## ThMnCo4 [P-6m2], (21-31) surface
r2SCAN meta-GGA results
surface energy γ: 1.95 J m⁻²

## V6GaC4 (vanadium gallium carbide) [Cmcm, no. 63]
r2SCAN meta-GGA results
volume per atom: 10.4 Å3/atom

## CsCl-type AlSc
r²SCAN+rVV10 results
volume per atom: 19.0 Å3/atom

## COs2SiTh [Cmcm, no. 63]
Ziman's formula (on r²SCAN's electron-phonon coupling, with PBEsol's spin-orbit correction) results
d ln ρe-ph/dT at T = 300 K (r2SCAN, SOC-corrected where applicable): 0.385 % per K

## Na2In2GeS6 [Cc]
r²SCAN+rVV10 results
crystallographic density Dx: 3.27 g/cm3
energy relative to the most stable decomposition products: 9 meV per atom
cohesive energy per atom: 3.65 eV atom⁻¹
expt.: density = 3.256 g/cm³ (monoclinic, from X-ray cell)

## Sc2WO6 (scandium tungsten oxide) [P42/mnm, no. 136]
r²SCAN with independent particles and HSE06's gap, at 589 nm results
double refraction at 589 nm (if that is longer than the direct-gap wavelength): 0.088
sub-direct-gap refractive index n(589 nm): 2.27

## NaBeAs (sodium beryllium arsenide) [P63/mmc, no. 194]
r²SCAN+rVV10 results
magnetic moment: 0.00 μB per atom

## Au4InSb3 (gold indium antimonide) [Cmmm, no. 65]
r²SCAN+rVV10, for the best-conducting or the mean polarisation results
ħω_p of the lowest plasmon (most conductive polarisation or polarisation average): 10.36 eV